Calculated properties

Within PBEsol, InAl3BAs5 in Cm, monoclinic is found to have a cell volume per atom of 22 Å³ per atom.
Within PBEsol, Ba3Mg2Cu2As4 in P-3m1, trigonal (uniaxial strain ∥ [11-20]: +1%) is found to have a cell volume per atom of 25 Å³ per atom.